Computed values

| Crystal | Symmetry | System | Theory | Greatest distance moved by any host atom [angstrom] |
|---|---|---|---|---|
| TaPtSSe3 | P3m1, no. 156 | neutral hydrogen in an interstitial position, 24-atom supercell | r²SCAN+D3(BJ) | 0.401 |
| BaMg6Zn4 | P-6m2, no. 187 | neutral magnesium self-interstitial, 33-atom supercell | r2SCAN | 2.284 |
| cubic barium metastannate | Pm-3m, no. 221 | neutral copper in an interstitial position, 40-atom supercell | r2SCAN | 0.383 |
| BaPd4SnP2 | P4/mmm, no. 123 | neutral antisite phosphorus on the palladium sublattice, 32-atom supercell | r2SCAN | 0.589 |
| Sc2Pd5Al | Pbam, no. 55 | neutral nitrogen in an interstitial position, 32-atom supercell | r2SCAN | 0.419 |
| CaCuAs | P-6m2, no. 187 | neutral oxygen in an interstitial position, 24-atom supercell | r2SCAN | 0.173 |
| TaNb5AsP5 | P1, no. 1 | neutral phosphorus self-interstitial, 48-atom supercell | r2SCAN | 0.318 |
| Cu7BiO12 | Im-3 | neutral H interstitial, 40-atom cell | r2SCAN | 0.157 |
| InGa2As3 | P1, no. 1 | neutral gallium self-interstitial, 36-atom supercell | r2SCAN | 0.135 |
| NiNb2S6 | C2/m, no. 12 | neutral nickel self-interstitial, 27-atom supercell | r²SCAN+rVV10 | 0.052 |
| Hf2Ta2SSe7 | P3m1, no. 156 | neutral tantalum self-interstitial, 36-atom supercell | r²SCAN+D3(BJ) | 0.140 |
| CsLaCdTe3 | Cmcm, no. 63 | neutral tellurium-site vacancy (5-fold site), 36-atom supercell | r2SCAN | 0.748 |
| MgHfPt2Bi2 | Fdd2, no. 43 | neutral antisite platinum on the magnesium sublattice, 24-atom supercell | r2SCAN | 0.143 |
| Pt4SSe5Te2 | P1, no. 1 | neutral selenium self-interstitial, 24-atom supercell | r²SCAN+rVV10 | 0.815 |
| Nb4InGaC2 | P-6m2, no. 187 | neutral argon in an interstitial position, 32-atom supercell | r2SCAN | 1.384 |
| xieite (ferrous chromite) | - | neutral hydrogen in an interstitial position, 42-atom supercell | PBEsol | 0.308 |